Computed values

According to SevenNet-0 (machine-learned potential), LaLiS₂ [P3̄m1] has a volume of 24.0 Å³/atom. According to HISS, MgScHf [P4/nmm] has a volume of 23.4 Å³/atom. At the r²SCAN+rVV10 level, As₃CuO₈ [C2/m] shows a volume of 12.4 Å³/atom. At the r2SCAN meta-GGA level, As₂Au₂GeSn [P1] shows a volume of 23.5 Å³/atom.